{"formula": "Cl5Cs2KMg", "sg": "Pmm2", "xc": "r2SCAN+rVV10", "calculated density [g/cm^3]": 2.95, "ΔE vs. competing phases [meV per atom]": 38, "cohesive energy of the solid [eV atom⁻¹]": 3.50}